{"formula": "hexagonal TaS2(0001)/corundum-type Mg4Nb2O9(0001)", "xc": "r2SCAN+rVV10", "remark": "this method failed a lab check: work of separation", "work of separation per unit area [J/m2]": 0.451}
{"formula": "cubic LaSe(100)/cubic GeTe(100), lattice match 2", "xc": "r2SCAN+rVV10", "remark": "this method failed a lab check: work of separation", "work of separation per unit area [J/m2]": 0.974}
{"formula": "tetragonal AgInSe2(103)/cubic BaO(100)", "xc": "r2SCAN+rVV10", "work of separation per unit area [J/m2]": 0.573, "smallest cross-interface atomic separation [Å]": 1.90, "dipole-induced potential shift at the interface [eV]": 2.57}
{"formula": "CaLa5S8", "sg": "No. 82", "xc": "r²SCAN", "mean atomic volume [Å³/atom]": 23.8}
{"formula": "P-3m1 PtSe2(0001) on Fm-3m BaTe(100)", "xc": "r2SCAN+rVV10 with HSE06 band edges", "remark": "this method failed a lab check: a barrier's change between two metals on one substrate", "electron barrier height [eV]": 1.65, "hole barrier height [eV]": 0.391}
{"formula": "bilayer with SrFI on top of SnS2", "xc": "r2SCAN+rVV10", "interface binding energy [meV/Å²]": 9.96, "interlayer distance d [Å]": 3.65, "interface dipole (ID) [eV]": -0.0473}
{"formula": "CaMg5Sb4", "sg": "P-3m1", "xc": "HSE", "calculated direct gap E_g^dir [eV]": 1.90}
{"formula": "Fm-3m Pt(111) on Pnma SrCaSn(001)", "xc": "r2SCAN+rVV10", "smallest cross-interface atomic separation [Å]": 2.61, "dipole-induced potential shift at the interface [eV]": 3.06}
{"formula": "trigonal AlPO4(0001)/hexagonal MoSe2(0001) heterojunction", "xc": "r2SCAN+rVV10 with HSE06 band edges", "VBO (AlPO4 − MoSe2) [eV]": -3.18, "CBO (AlPO4 − MoSe2) [eV]": 3.26}
{"formula": "monolayer GaSe on Sb(0001)", "xc": "r2SCAN+rVV10", "rigid work of separation [J/m2]": 0.208, "monolayer–substrate separation [Å]": 3.58, "WF of the contact [eV]": 4.25, "sheet-induced vacuum level shift [eV]": -0.0943}
{"formula": "rhombohedral NaInS2(10-14)/cubic CaO(100) heterojunction", "xc": "r2SCAN+rVV10 with HSE06 band edges", "VBO (NaInS2 − CaO) [eV]": 0.378, "CBO (NaInS2 − CaO) [eV]": -2.13}
{"formula": "cubic SrTiO3(100)/orthorhombic Au2O3(010), lattice match 3", "xc": "r2SCAN+rVV10", "work of separation per unit area [J/m2]": 1.90, "smallest cross-interface atomic separation [Å]": 1.93, "dipole-induced potential shift at the interface [eV]": -0.839}
{"formula": "Pca21 ZrO2(110) on R-3c NdAlO3(11-20)", "xc": "r2SCAN+rVV10", "work of separation per unit area [J/m2]": 2.29, "smallest cross-interface atomic separation [Å]": 1.80, "dipole-induced potential shift at the interface [eV]": -1.51}
{"formula": "Hf3SnO8", "sg": "No. 2", "xc": "r²SCAN", "net magnetic moment μ [Bohr magnetons per atom]": 0.00}
{"formula": "γ-Sr2GeSe4(010)/monoclinic As2Te3(001) heterojunction", "xc": "r2SCAN+rVV10 with HSE06 band edges", "VBO (Sr2GeSe4 − As2Te3) [eV]": -0.771, "CBO (Sr2GeSe4 − As2Te3) [eV]": 1.20}
{"formula": "hexagonal WC(10-10)/cubic AlSb(110) interface", "xc": "r2SCAN+rVV10 with HSE06 band edges", "remark": "this method failed a lab check: a barrier's change between two metals on one substrate", "electron barrier height [eV]": 0.649, "hole barrier height [eV]": 0.905}